{"compound": "initially clean Al(100) with 9.4 F atoms added per nm²", "system": "recoil ejection of AlF from the surface, kick along the outward normal to the group AlF as a whole, which has 4 Al-F bonds to the surface and whose Al lies 2.09 Å below the highest atom, 1.27 nm² cell at 0 K", "method": "DFT-r2SCAN", "mean aluminum-fluorine bond length to the surface before the kick [Å]": 1.80, "Al-F bond length within the group before the kick [Å]": 1.64, "net Bader (AIM) charge on the group in the pre-recoil state [e]": 1.72, "Bader effective charge of the struck aluminum atom before momentum transfer [e]": 2.55, "avg. Bader charge (bonded F neighbors, pre-kick) [e]": -0.91}